compound, symmetry, case, theory, remark, result
LuAgSe2, P2/m, -, PET-OMat-S (machine-learned potential), without LO-TO splitting, top zone-centre optical mode 193 cm-1
Ca2ScS3, P-3m1, using the Ca2YS3 cell parameters, DFT (PBEsol), -, lowest q = 0 optical phonon frequency ν_opt (minus sign if imaginary) 122.8 cm-1